single F atom adsorbed on a suspended 2H-MoS2 monolayer by HSE (remark: such sites, shapes and spins missed their lab check) → total magnetic moment (spin only) in charge state +1 0.0 μ_B, nearest-neighbor F–S distance in charge state +1 1.58 Å, F height above the top atomic layer in charge state +1 1.40 Å, net atomic charge of F from Bader analysis, charge state +1 -0.67 e, total magnetic moment (spin only) in charge state 0 1 μ_B, nearest-neighbor F–S distance in charge state 0 1.80 Å
interstitial H near the interface of amorphous Al2O3 on amorphous In3GaZn2O8, 2.1 Å into the amorphous In3GaZn2O8 from interface 1, bonded to 1 O at charge +1, bonded to 1 In + 1 Zn at charge -1 by HSE (remark: one site in one model) → net magnetic moment (spin only) in charge state +1 0.00 μ_B, nearest-neighbor distance of the H atom, to O, charge state +1 0.972 Å, intrinsic atomic orbital charge, H atom, q = +1 0.40 e
an O vacancy with 2 N in place of 2 O beside it near the interface of amorphous HfO2 on amorphous In3GaZn2O8, 0.1 Å into the amorphous HfO2 from interface 1 by HSE (remark: one site in one model; the defect moves or rebonds away from this site) → net magnetic moment (spin only) in charge state 0 0.00 μ_B
Se-substitutional Au in freestanding ML InSe by HSE (remark: such sites, shapes and spins missed their lab check) → total magnetic moment (spin only) in charge state +1 0.0 μ_B, nearest-neighbor Au–In distance in charge state +1 2.77 Å, net atomic charge of Au from Bader analysis, charge state +1 -0.43 e, total magnetic moment (spin only) in charge state 0 1 μ_B, nearest-neighbor Au–In distance in charge state 0 2.67 Å, net atomic charge of Au from Bader analysis, charge state 0 -0.55 e